* orthorhombic PbI2 (Cmce, #64): rev-vdW-DF2 unit-cell parameter a 4.611 Å, cell parameter along the b axis 7.801 Å, unit-cell edge length c 14.43 Å, density 5.899 g/cm3, mean nearest-neighbour distance 3.244 Å, average spacing between adjacent layers 7.215 Å; vs measured: PbI2 (hexagonal, P-3m1): density 6160 kg/m³ (298 K)
* trigonal AuCuSn2 (P-3m1, #164): GGA-PBE density 9.618 g/cm3, mean nearest-neighbour distance 2.718 Å, average bond length from Cu to its 8 closest atoms 2.746 Å, average bond length from Au to its 8 closest atoms 2.828 Å
* Cd2SSe (P3m1), Sb substituting for S, 1 in 9: HSE06@PBE calculated energy gap between occupied and unoccupied states 0.599 eV, net spin magnetisation per cell 1 Bohr magnetons, largest atomic spin magnetic moment 0.188 Bohr magnetons
* ScS, (001) film, ~8 Å thick, outermost Sc replaced by Y: GGA-PBE (remark: doubtful) electronic DOS in a window of about ±0.2 eV centered on the Fermi energy 0.298 states/eV per atom
* NbAl5 (P6322), (10-10) surface, 4.3 Å film: r2SCAN meta-GGA WF 4.19 eV
* trigonal ZrSiC2(11-20) (P3m1, #156), d_slab = 4.9 Å: GGA-PBE (remark: doubtful: it includes the strain energy of another functional's geometry) surface energy γ 1.58 J m-2
* CdZn6O7 (C2/m): GGA-PBE K0 147 GPa
* monoclinic SnZrS4 (P2/m, #10), sheet, layer count 2: HSEsol calculated band gap 0.92 eV
* orthorhombic ordered Ba0.25Sr0.75SnO3 (Pmm2, #25): GGA-PBEsol excess enthalpy over a mechanical mixture of Imma SrSnO3 and Imma BaSnO3 7.853 meV per atom
* trigonal Zn5MgS6 (P31m, #157): GGA-PBEsol atomic volume 19.8 Å3/atom
* monoclinic Al2GaN3 (Cm, #8), neutral v(N) center (site 1 of 6), 36-atom host supercell: GGA-PBEsol (remark: doubtful) net spin magnetisation per cell 0.483 Bohr magnetons, largest atomic spin magnetic moment 0.058 Bohr magnetons
* ScGe2SbSe5 (P3m1), sheet, 1 layer: r2SCAN meta-GGA (remark: doubtful) ionization potential (IP) 6.40 eV
* ScInN2 (P4/mmm), (110) surface, 9.0 Å film: GGA-PBE electron affinity 3.37 eV
* rhombohedral ordered Ge0.75Si0.25(10-11) (R-3m, #166), slab thickness 10.3 Å, H-passivated: DFT-LDA electron affinity 3.83 eV
* monoclinic NbTaO5 (Pm, #6), N(O) center (next to 2 Ta), sublattice concentration 1/20: HSEsol calculated maximum gap around the Fermi energy 2.163 eV, calculated energy gap between occupied and unoccupied states 2.163 eV, net spin magnetisation per cell 1 Bohr magnetons, largest atomic spin magnetic moment 0.635 Bohr magnetons
* monoclinic ordered W0.5Mo0.5S1.5Se0.5 (Cm, #8), sheet, 1-layer: PBE+D3(BJ) (remark: doubtful) conduction-band effective mass 0.48 m_0
* orthorhombic Ga5P2Bi3 (Imm2, #44), Si(Ga) center (next to 4 Bi), 20% Si doping: GGA-PBE electronic DOS in a window of about ±0.4 eV centered on the Fermi energy 0.271 states/eV per atom
* trigonal HfTe2 (P-3m1, #164), neutral v(Hf) center, 27-atom host supercell: GGA-PBE electronic DOS in a window of about ±0.4 eV centered on the Fermi energy 0.379 states/eV per atom
* Ga2AlAsSb2 (Imm2), (100) surface, 4.3 Å film: GGA-PBE calculated band gap 0.85 eV
* rhombohedral Ti2Hf2C3N (R-3m, #166), Nb(Ti) center, sublattice concentration 1/8: GGA-PBE unit-cell parameter a 3.184 Å, unit-cell edge length c 30.84 Å, average nearest-neighbor distance at the 6-coordinate dopant site 2.236 Å, relative variation of the volume per atom 0.535 %
* MnP-type PdSi (Pnma): GGA-PBE E_f -0.54 eV per atom; vs measured: formation enthalpy -57.8 kJ/mol
* tetragonal Co6NbTi (P4/mmm, #123), Ta(Nb) center, sublattice concentration 1/4: GGA-PBEsol substitutional energy -0.23 eV
* tetragonal CSi3 (P-4m2, #115): GFN1-xTB (tight binding) atomic volume 16.0 Å3/atom
* trigonal NiCoFe (P3m1, #156): EAM (force field) elastic constant C44 48.62 GPa, Poisson's ratio (Voigt–Reuss–Hill average) 0.341, polycrystalline longitudinal sound velocity 5.167 km s⁻¹, transverse acoustic velocity vT in polycrystalline form 2.537 km s⁻¹, θD from elastic constants 379.5 K; vs measured: NiCoFe (Fm-3m): Poisson's ratio 0.35 (polycrystal)
* rhombohedral Sb2Se2Te (R3m, #160): PBE+D3(BJ) E_f -0.23 eV per atom
* BaSrTiSnO6 (Pmmm): rigid-ion Morse (force field) θD from elastic constants 538.3 K
* Ti3CN2 (Immm), (001) surface, 18.2 Å film: WC (remark: doubtful: it includes the strain energy of another functional's geometry) surface energy γ 3.03 J m-2
* orthorhombic SnPbOF2 (Pmmn, #59): GGA-PBEsol E_f -1.89 eV per atom
* monoclinic WSSe (Cm, #8), sheet, layer count 2: r2SCAN+D3(BJ) electron affinity 3.73 eV
* rhombohedral YKS2(11-20) (R-3m, #166), d_slab = 8.1 Å: HSE06 hybrid DFT electron affinity 1.80 eV
* WAs2 (C2/m), (100) surface, 8.0 Å film: GGA-PBEsol WF 4.67 eV
* monoclinic BiSbN2F2 (C2/c, #15), sheet, 1-layer: B3LYP calculated band gap 3.19 eV